Calculations on ferroelectric Pca21-phase ZrO2 with uncompensated V_O (6.25% of O sites) (stress-free, Zr32O60 cell, single domain, axis 1 the long one and 3 along the polarization as counted from fluorite) with DFT (LDA) (remark: not checked against measurements) yield a stress-form piezoelectric constant (e33) of -2.65 C m⁻², a stress-form piezoelectric constant (e31) of -1.01 C m⁻², a stress-form piezoelectric constant (e32) of -1.60 C m⁻², a stress-form piezoelectric constant (e15) of -0.16 C m⁻² and a stress-form piezoelectric constant (e24) of 0.71 C m⁻². Calculations on Pca2₁ HfO2:N (6.25% anion-site substitution, 3.12% of O sites vacant for charge compensation) (stress-free, Hf32O58N4 cell, single domain, axis 1 the long one and 3 along the polarization as counted from fluorite) with hybrid DFT (HSE06) (remark: not checked against measurements) yield a stress-form piezoelectric constant (e33) of -0.37 C m⁻², a stress-form piezoelectric constant (e31) of -0.77 C m⁻², a stress-form piezoelectric constant (e32) of -0.89 C m⁻², a stress-form piezoelectric constant (e15) of -0.12 C m⁻² and a stress-form piezoelectric constant (e24) of 0.81 C m⁻².